formula  symmetry  case  method  remark  result
VW2GeSi5  Fmm2  (100) surface, 6.8 Å film  r2SCAN  -  density of electronic states g(E) within roughly 0.2 eV on either side of the Fermi level 0.349 states/eV per atom; degree of spin polarisation around E$_F$ -35.88 %; maximum atom-resolved spin moment 1.855 μ_B
tetragonal AgCu$_3$  P4/mmm  (110) surface, film thickness 9.5 Å  LDA  -  density of electronic states g(E) within roughly 0.2 eV on either side of the Fermi level 0.243 states/eV per atom
Rh  -  -  WC  -  density of electronic states g(E) within roughly 0.2 eV on either side of the Fermi level 1.306 states/eV per atom; average v$_F$ 6.090 10⁵ m/s
monoclinic CaAuGa  C2/m  -  HSE06  -  density of electronic states g(E) within roughly 0.2 eV on either side of the Fermi level 0.362 states/eV per atom
tetragonal Hf$_2$PdH$_2$  I4/mmm  (101) surface, film thickness 6.1 Å  HSE06  -  density of electronic states g(E) within roughly 0.2 eV on either side of the Fermi level 0.406 states/eV per atom
monoclinic In$_3$SnBi  C2/m  -  HSE12s+SOC  doubtful  density of electronic states g(E) within roughly 0.2 eV on either side of the Fermi level 0.419 states/eV per atom
cubic ZrAl$_3$  -  (111) surface, film thickness 11.8 Å  HSE06  -  density of electronic states g(E) within roughly 0.2 eV on either side of the Fermi level 0.230 states/eV per atom
Ca$_2$ScO$_3$  -  (001) film, thickness ≈ 10 Å, indexed as {110} in the underlying cubic cell  PBEsol  -  density of electronic states g(E) within roughly 0.2 eV on either side of the Fermi level 0.326 states/eV per atom